Computed values

TiSn3S2Se6 (Cm, #8); rVV10; near-Fermi-level density of states (DOS, window half-width ≈ 0.4 eV) 0.311 states/eV per atom
BaZn2Sb2 (I4/mmm, #139), Si substitutional on Sb, 1 in 10; GGA-PBEsol; near-Fermi-level density of states (DOS, window half-width ≈ 0.4 eV) 0.225 states/eV per atom
W2TiSi2C5 (P3m1, #156), neutral Si vacancy defect (site 2 of 2), 40-atom cell, from the pure elements; r²SCAN; energy of formation 3.4 eV
HfSn2PtS8 (P3m1, #156), Br substitutional on S (site 6 of 8), 1 in 24; r²SCAN (remark: doubtful: it includes the strain energy of another functional's geometry); substitution energy 0.3 eV
La3RhPt2Sn3 (P31m, #157); rMS-RPBEl; near-Fermi-level density of states (DOS, window half-width ≈ 0.4 eV) 0.419 states/eV per atom
YSc7 (Fm-3m), neutral O interstitial, 32-atom cell, Y-rich; r²SCAN; energy of formation -6.4 eV
AgCu2 (C2/m, #12); GGA-PBEsol (remark: doubtful: it relaxed to a cell whose proportions differ from the given one's by over 8%); near-Fermi-level density of states (DOS, window half-width ≈ 0.4 eV) 0.302 states/eV per atom
O1-NiO2 (P-3m1), Zn substituting for Ni, 16.7% Zn; GW (G0W0@r2SCAN); computed largest gap near E_F 0.866 eV; computed highest occupied to lowest unoccupied eigenvalue gap 0.668 eV
AuAlS2 (Ibam); r2SCAN+D3(BJ); bulk modulus B_0 32 GPa
ordered Hg0.2Zn0.8Se0.4Te0.6 (R3m, #160), (11-20) face, 6.3 Å film; HSE; computed min. direct gap 2.303 eV
BaIr2PdGa4 (R-3m, #166), (11-20) face, 8.5 Å film; GGA-PBEsol; E_surf 1.2 J/m2
Be3HgTe4 (P-43m, #215); r²SCAN; directionally averaged hole effective mass (harmonic mean) 0.276 mₑ; arithmetic mean of the Voigt and Reuss shear moduli 29.14 GPa; Hill-averaged Young's modulus 74.11 GPa; elastic stiffness constant C11 82.92 GPa; elastic stiffness constant C12 39.62 GPa; elastic stiffness constant C44 35.56 GPa
MgZn2N2 (P-3m1, #164), (11-20) face, 9.9 Å film; WC; E_surf 2.1 J/m2
Mg4YPt5 (P4/mmm, #123), (101) face, 9.8 Å film; r²SCAN; workfunction 3.8 eV
Lu2Ni2In, (100)-oriented slab, about 7 Å thick, with La for the outermost Lu; BEEF-vdW; computed band gap E_g 0.0 eV
TaMoS3Se (P-3m1, #164), neutral antisite Se on the S sublattice (site 3 of 3), 36-atom cell; r2SCAN+rVV10; mean outward relaxation of the nearest neighbours around the defect 0.046 Å; largest host-atom relaxation distance 0.059 Å
LaAuAsH (P3m1, #156), (11-20) face, 13.0 Å film; GGA-PBEsol; E_surf 0.9 J/m2
Ba2TeS4 (P21/m, #11); PBE0; computed largest gap near E_F 2.909 eV; computed highest occupied to lowest unoccupied eigenvalue gap 2.909 eV
MgCu2SiSe4 (Pmn21), Fe substituting for Mg, 1 in 8; GGA-PBEsol; total magnetic moment per cell 4 μB; largest on-site spin moment 3.069 μB
Ta3Nb2Au (P4/mmm, #123); PET-OMAD-S (machine-learned potential) (remark: without LO-TO splitting); highest Γ-point phonon frequency 195 1/cm
MgSc2Ru4Al (P4/mmm, #123), Ge substitutional on Al, 1 in 4; HSE; near-Fermi-level density of states (DOS, window half-width ≈ 0.4 eV) 0.670 states/eV per atom
Cs3KHf4Te8 (R3m); BEEF-vdW; E_f -0.8 eV per atom
CaBe2P2 (P-3m1), (11-20) surface, 9.3 Å film; WC; ionisation energy 4.1 eV
RaAs2O6 (P-31m), (10-11) surface, 10.4 Å film; GGA-PBEsol (remark: doubtful: the cell isn't fully relaxed); ionisation energy 6.7 eV
spinel ZnGa2O4, Se substitutional on O, 1 in 16; HSE (remark: doubtful: it includes the strain energy of another functional's geometry); substitution energy 4.7 eV
wolframite InTaO4 (P2/c, #13), (001) face, 7.8 Å film; DFT-LDA; ionisation energy 6.9 eV
Pt2CuAl (P4/mmm, #123), Sb substitutional on Al, 1 in 8; r²SCAN; near-Fermi-level density of states (DOS, window half-width ≈ 0.4 eV) 0.225 states/eV per atom
TiPt4Au4 (Cm, #8); r2SCAN+SOC (remark: doubtful: it includes the strain energy of another functional's geometry); E_f -0.3 eV per atom
ordered InAs0.25Sb0.75 (P-1, #2), P substitutional on As, 1 in 4; r²SCAN; substitution energy 0.2 eV
MnFe2Pt8 (C2/m, #12), (001) face, 11.8 Å film; HSE; near-Fermi-level density of states (DOS, window half-width ≈ 0.2 eV) 0.459 states/eV per atom; spin polarisation of the electronic states near the Fermi level -36.88 %; largest on-site spin moment 4.316 μB
LaSc5Al4 (P4/mmm, #123), (101) face, 13.2 Å film; GGA-PBEsol; computed band gap E_g 0.0 eV
Fe4Pt3Pd2 (C2/m, #12); EAM (force field); arithmetic mean of the Voigt and Reuss shear moduli 59.34 GPa; Hill-averaged Young's modulus 163.1 GPa; Poisson's ratio (Hill) 0.374; longitudinal wave velocity of the polycrystalline aggregate 4.532 km s⁻¹; polycrystalline shear wave velocity 2.033 km s⁻¹; Debye temperature derived from elastic moduli 289.4 K